DFT results

| formula | symmetry | functional | result |
|---|---|---|---|
| NaScBr3 | P-1 | HSE06 | sizes of the largest moments within atomic spheres (Sc) 0.61 μB |
| ZnMo2O4 (zinc molybdenum oxide) | P1 | HSE06 | sizes of the largest moments within atomic spheres (Mo) 1.67 μB |
| Ce5Y3N8 (cerium yttrium nitride) | R-3m | HSE06 | sizes of the largest moments within atomic spheres (Ce) 0.89 μB |
| Sr4LaCo5O15 (strontium lanthanum cobalt oxide) | C2 | HSE06 | sizes of the largest moments within atomic spheres (Co) 2.70 μB; sizes of the largest moments within atomic spheres (O) 0.20 μB |